DFT results

monoclinic Ca3YZr2N6 (space group No. 12) by PBEsol => D(E) averaged from about 0.4 eV below to about 0.4 eV above EF 0.566 states/eV per atom, polycrystalline shear modulus in the Voigt-Reuss-Hill approximation 100.2 GPa, polycrystalline Young's modulus (Hill) 247.7 GPa, Hill-averaged Poisson ratio 0.235, longitudinal wave velocity of the polycrystalline aggregate 7.713 km s⁻¹, speed of sound (shear waves, polycrystal) 4.537 km s⁻¹
tetragonal Au8AgZn5 (space group No. 82), Mg-for-Zn substitution (Mg_Zn) (site 1 of 2), 1 of 10 replaced by PBEsol => D(E) averaged from about 0.4 eV below to about 0.4 eV above EF 0.278 states/eV per atom
orthorhombic MnPd4Cu2Ni2 (space group No. 44) by PBEsol (remark: doubtful: the average over energy may be far from the value at the Fermi level itself, and can even change the other way) => D(E) averaged from about 0.4 eV below to about 0.4 eV above EF 1.097 states/eV per atom, spin polarisation in the vicinity of the Fermi level -6.07 %
tetragonal NaBaNb2O6 (space group No. 123) by HSE06 => D(E) averaged from about 0.4 eV below to about 0.4 eV above EF 0.158 states/eV per atom, polycrystalline shear modulus in the Voigt-Reuss-Hill approximation 110.9 GPa, polycrystalline Young's modulus (Hill) 280.1 GPa, C11 340.0 GPa, C12 155.0 GPa, C13 98.25 GPa
rhombohedral BiNiF6 (space group No. 148) by HSE06 => D(E) averaged from about 0.4 eV below to about 0.4 eV above EF 0.229 states/eV per atom, highest spin moment of any atom 1.597 Bohr magnetons
L12 VPd3, Mg-for-Pd substitution (Mg_Pd), 1 of 24 replaced by HSE06 => D(E) averaged from about 0.4 eV below to about 0.4 eV above EF 0.327 states/eV per atom, spin polarisation in the vicinity of the Fermi level 23.29 %, highest spin moment of any atom 2.034 Bohr magnetons
ScAuSn (space group P-62m) by vdW-DF3-opt2 => D(E) averaged from about 0.4 eV below to about 0.4 eV above EF 0.575 states/eV per atom
monoclinic AgGa2Al5 (space group No. 12), Zn-for-Ag substitution (Zn_Ag), 1 of 4 replaced by r²SCAN => D(E) averaged from about 0.4 eV below to about 0.4 eV above EF 0.321 states/eV per atom
V9Te2Se6 (space group P1) by HSE06 => D(E) averaged from about 0.4 eV below to about 0.4 eV above EF 0.419 states/eV per atom
rhombohedral Zr17ZnO18 (space group No. 146) by PBEsol => D(E) averaged from about 0.4 eV below to about 0.4 eV above EF 0.231 states/eV per atom
CdSnS2 (space group P4/mmm), neutral H interstitial, 32-atom cell by BEEF-vdW => D(E) averaged from about 0.4 eV below to about 0.4 eV above EF 0.135 states/eV per atom
cubic NdPt2 (space group No. 227) by HSE06 => D(E) averaged from about 0.4 eV below to about 0.4 eV above EF 1.246 states/eV per atom, spin polarisation in the vicinity of the Fermi level 63.78 %, highest spin moment of any atom 3.656 Bohr magnetons
tetragonal Mg3HfZr12 (space group No. 123), neutral Zr vacancy defect (Vac_Zr) (site 4 of 5), supercell size: 32 atoms by HSE06 => D(E) averaged from about 0.4 eV below to about 0.4 eV above EF 0.932 states/eV per atom
monoclinic Ba6Ag5Ga (space group No. 12), neutral Ag vacancy defect (Vac_Ag) (site 3 of 3), supercell size: 24 atoms by r²SCAN+SOC => D(E) averaged from about 0.4 eV below to about 0.4 eV above EF 0.790 states/eV per atom
cubic SrCu7O12 (space group No. 204), Zn-for-Cu substitution (Zn_Cu) (4-fold site), 1 of 14 replaced by HSE06 => D(E) averaged from about 0.4 eV below to about 0.4 eV above EF 0.227 states/eV per atom
rhombohedral Hf4NbC5 (space group No. 166), N-for-C substitution (N_C) (site 3 of 3), 1 of 20 replaced by r²SCAN+D3(BJ) => D(E) averaged from about 0.4 eV below to about 0.4 eV above EF 0.197 states/eV per atom